DFT results

* antipolar orthorhombic (Pbca) Hf0.5Zr0.5O2 with Si on 3.12% of the cation sites and uncompensated vacancies on 1.56% of the O sites, stress-free, one quasi-random Zr16Hf15SiO63 cell: r²SCAN+rVV10 (remark: not checked against measurements) energy above the polar orthorhombic phase (Pca2_1) 4.2 meV per formula unit